Simulation summary

With r²SCAN+rVV10, we obtain for Ba2BiAs2 (Cmmm) an average Bader volume of Ba of 28.2 Å^3, an average Bader volume of Bi of 44.9 Å^3 and an average Bader volume of As of 29.1 Å^3.
With r²SCAN+U, we obtain for monoclinic TlCuScF6 (#5) an average Bader volume of Tl of 32.0 Å^3, an average Bader volume of Cu of 9.2 Å^3, an average Bader volume of Sc of 8.3 Å^3 and an average Bader volume of F of 16.2 Å^3.
With r²SCAN, we obtain for Sr4ScTi3O12 (Im-3m) an average Bader volume of Sr of 16.0 Å^3, an average Bader volume of Sc of 7.7 Å^3, an average Bader volume of Ti of 6.6 Å^3 and an average Bader volume of O of 13.0 Å^3.
With r²SCAN, we obtain for tetragonal Y2Pt4GaSn3 (#115) an average Bader volume of Y of 17.0 Å^3, an average Bader volume of Pt of 25.5 Å^3, an average Bader volume of Ga of 15.2 Å^3 and an average Bader volume of Sn of 19.3 Å^3.
With r²SCAN+rVV10, we obtain for MgMnGa4Se8 (P-4) an average Bader volume of Mg of 6.8 Å^3, an average Bader volume of Mn of 15.3 Å^3, an average Bader volume of Ga of 14.5 Å^3 and an average Bader volume of Se of 33.5 Å^3.
Calculations on cementite-type Cr3C with r²SCAN yield an average Bader volume of Cr of 9.9 Å^3 and an average Bader volume of C of 9.4 Å^3.
With r²SCAN, we obtain for monoclinic KLaTi2O6 (#15) an average Bader volume of K of 19.6 Å^3, an average Bader volume of La of 19.0 Å^3, an average Bader volume of Ti of 8.6 Å^3 and an average Bader volume of O of 18.4 Å^3.
Calculations on triclinic C6H15ClN2S (#2) with r²SCAN+rVV10 yield an average Bader volume of C of 8.9 Å^3, an average Bader volume of H of 5.6 Å^3, an average Bader volume of N of 10.7 Å^3, an average Bader volume of S of 32.6 Å^3 and an average Bader volume of Cl of 35.0 Å^3.
Calculations on monoclinic Pd6CuTe (#12) with r²SCAN yield an average Bader volume of Pd of 15.5 Å^3, an average Bader volume of Cu of 11.7 Å^3 and an average Bader volume of Te of 18.2 Å^3.
With r²SCAN+U, we obtain for orthorhombic Cu2NpIrO8 (#65) an average Bader volume of Cu of 9.2 Å^3, an average Bader volume of Np of 14.0 Å^3, an average Bader volume of Ir of 10.8 Å^3 and an average Bader volume of O of 12.3 Å^3.
With r²SCAN, we obtain for tetragonal Nb4AlSb2 (#140) an average Bader volume of Nb of 17.2 Å^3, an average Bader volume of Al of 11.7 Å^3 and an average Bader volume of Sb of 28.1 Å^3.
With r²SCAN+U, we obtain for monoclinic Ba3TiMo2O9 (#5) an average Bader volume of Ba of 20.8 Å^3, an average Bader volume of Ti of 7.0 Å^3, an average Bader volume of Mo of 10.3 Å^3 and an average Bader volume of O of 12.2 Å^3.
With r²SCAN, we obtain for triclinic Rh7Ir4Pt (#2) an average Bader volume of Rh of 13.2 Å^3, an average Bader volume of Ir of 14.9 Å^3 and an average Bader volume of Pt of 15.6 Å^3.
Calculations on rhombohedral Sc8P3Te3Se (#166) with r²SCAN yield an average Bader volume of Sc of 13.6 Å^3, an average Bader volume of P of 29.9 Å^3, an average Bader volume of Te of 37.6 Å^3 and an average Bader volume of Se of 28.9 Å^3.
Calculations on monoclinic RbPb2CeCl8 (#10) with r²SCAN+U yield an average Bader volume of Rb of 27.8 Å^3, an average Bader volume of Pb of 25.6 Å^3, an average Bader volume of Ce of 20.4 Å^3 and an average Bader volume of Cl of 36.5 Å^3.
Calculations on monoclinic TlGe3Br7 (#12) with r²SCAN+rVV10 yield an average Bader volume of Tl of 32.5 Å^3, an average Bader volume of Ge of 18.2 Å^3 and an average Bader volume of Br of 32.4 Å^3.
Calculations on tetragonal Rh2ZnGa (#123) with r²SCAN yield an average Bader volume of Rh of 16.1 Å^3, an average Bader volume of Zn of 10.2 Å^3 and an average Bader volume of Ga of 10.9 Å^3.
With r²SCAN, we obtain for orthorhombic Sc4B3C4 (#65) an average Bader volume of Sc of 9.5 Å^3, an average Bader volume of B of 7.4 Å^3 and an average Bader volume of C of 15.9 Å^3.
Calculations on tetragonal Li3ReH8 (#121) with r²SCAN yield an average Bader volume of Li of 3.7 Å^3, an average Bader volume of Re of 15.8 Å^3 and an average Bader volume of H of 8.1 Å^3.
Calculations on tetragonal Sr2Pt3InGa4 (#115) with r²SCAN yield an average Bader volume of Sr of 18.3 Å^3, an average Bader volume of Pt of 27.3 Å^3, an average Bader volume of In of 21.7 Å^3 and an average Bader volume of Ga of 16.6 Å^3.
Calculations on orthorhombic Mn3Al2Ge (#65) with r²SCAN yield an average Bader volume of Mn of 14.0 Å^3, an average Bader volume of Al of 11.0 Å^3 and an average Bader volume of Ge of 19.4 Å^3.
With r²SCAN, we obtain for Ba4OF6 (P63mc) an average Bader volume of Ba of 25.2 Å^3, an average Bader volume of O of 14.7 Å^3 and an average Bader volume of F of 16.8 Å^3.
Calculations on tetragonal BaCuAl6 (#123) with r²SCAN yield an average Bader volume of Ba of 25.7 Å^3, an average Bader volume of Cu of 24.5 Å^3 and an average Bader volume of Al of 18.8 Å^3.
With r²SCAN, we obtain for tetragonal Ni2Pt9In (#123) an average Bader volume of Ni of 9.9 Å^3, an average Bader volume of Pt of 16.3 Å^3 and an average Bader volume of In of 12.5 Å^3.
With r²SCAN+rVV10, we obtain for orthorhombic ZrSnSe3 (#62) an average Bader volume of Zr of 13.4 Å^3, an average Bader volume of Sn of 26.5 Å^3 and an average Bader volume of Se of 31.9 Å^3.
Calculations on hexagonal Rh2Zn4GeSi (#187) with r²SCAN yield an average Bader volume of Rh of 18.4 Å^3, an average Bader volume of Zn of 13.0 Å^3, an average Bader volume of Ge of 15.6 Å^3 and an average Bader volume of Si of 14.0 Å^3.
Calculations on tetragonal Sc2Mg3Zr (#123) with r²SCAN yield an average Bader volume of Sc of 17.8 Å^3, an average Bader volume of Mg of 18.4 Å^3 and an average Bader volume of Zr of 45.8 Å^3.
With r²SCAN, we obtain for HgBePO4 (Pna21) an average Bader volume of Hg of 23.3 Å^3, an average Bader volume of Be of 1.3 Å^3, an average Bader volume of P of 2.7 Å^3 and an average Bader volume of O of 14.5 Å^3.
With r²SCAN, we obtain for HfRhSn (P-62c) an average Bader volume of Hf of 14.4 Å^3, an average Bader volume of Rh of 21.3 Å^3 and an average Bader volume of Sn of 20.2 Å^3.
Calculations on monoclinic C15H6F4INO (#4) with r²SCAN+rVV10 yield an average Bader volume of C of 9.3 Å^3, an average Bader volume of H of 6.5 Å^3, an average Bader volume of O of 12.9 Å^3, an average Bader volume of N of 16.3 Å^3, an average Bader volume of I of 43.6 Å^3 and an average Bader volume of F of 15.5 Å^3.
Calculations on Mg3Te4O11 (P-1) with r²SCAN yield an average Bader volume of Mg of 5.2 Å^3, an average Bader volume of Te of 18.0 Å^3 and an average Bader volume of O of 15.2 Å^3.
With r²SCAN, we obtain for monoclinic Ba3B10O17Br2 (#15) an average Bader volume of Ba of 25.2 Å^3, an average Bader volume of B of 1.4 Å^3, an average Bader volume of O of 14.8 Å^3 and an average Bader volume of Br of 42.2 Å^3.